formula, case, functional, remark, adsorption energy (negative if bound) [eV]
"AlEt3 adsorbed on Si(111), with one H on each top Si atom", "coverage 0.87 per nm², intact", HSE06-D3//r2SCAN+rVV10, "not checked against measurements; counts from the monomer, though the vapour can be largely dimers", -0.75